According to PBEsol, Ti8Ta (I4/mmm) has a computed band gap of 0.00 eV.

According to HSE06, the (001) surface of ordered Si0.5Sn0.5 (Fmmm) (5.5 Å film, hydrogen-capped) has a computed band gap of 1.42 eV.